Calculated properties

DFT (PBEsol) run on Cu2InAlO4 (P-3m1), (10-10) surface, 5.3 Å film finished: mean nearest-neighbour distance = 1.865 angstrom, slab thickness between the outermost nuclei = 4.876 angstrom, shortest interatomic distance d_min = 1.822 angstrom